{"formula": "Cs3LaBi2Se6", "sg": "C2/m", "xc": "r2SCAN shifted to the HSE06 gap+SOC", "static refractive index n(0)": 2.76, "ε_∞": 7.61, "refractive index at a wavelength of 589 nm": 3.46, "long-wavelength Δn": 0.226, "birefringence at 589 nm": 0.561, "direct absorption onset at α = 1 μm⁻¹ [eV]": 2.15}